formula & case & functional & remark & atoms-in-molecules (AIM) charge on Zr in the ground state [e] & Bader charge on Zr in the core-hole state, including the charge of the hole [e] & range of initial-state Zr 3d5/2 core-level shifts among like atoms (max − min) [eV] \\
\hline
pristine monoclinic ZrO$_2$($\bar{1}$11) & surface Zr atom (bonded to 6 O, and to O of the adsorbate; 1.1 Å below the adsorbate-free surface's top heavy atom; one of 3 alike) beside reacted Ti(OiPr)4 (split into C9H21O3Ti (on O and Zr) and C3H7O (on Zr)), adsorbate coverage of 0.56 per nm² & r2SCAN on r2SCAN+rVV10 geometries & other products may be lower & 2.65 & 2.71 & 0.28 \\